Calculated properties

With r²SCAN, we obtain for Ti4Ir2Pt3 (C2/m) a Ti 3d projected DOS at the Fermi level (states/eV per Ti atom) of 0.84, an Ir 5d projected DOS at the Fermi level (states/eV per Ir atom) of 0.40 and a Pt 5d projected DOS at the Fermi level (states/eV per Pt atom) of 0.23.
With r2SCAN+rVV10, we obtain for C14H16N4O4Sn (P-1) a closest H–C contact distance of 1.08 Å, a minimum N–N interatomic distance of 1.28 Å, a closest N–O contact distance of 1.28 Å, a minimum C–C interatomic distance of 1.39 Å and a closest Sn–C contact distance of 2.12 Å.
Calculations on CaCeN2 (R-3m) with r²SCAN yield an energy above the convex hull of 0.0 meV atom⁻¹, a cohesive energy of 5.43 eV atom⁻¹ and a ρ_calc of 5.51 g/cm³.
Calculations on MgP3O9 (Cc) with HSE06 yield a maximum magnitude of the atomic-sphere moment μ(O) of 0.35 μ_B.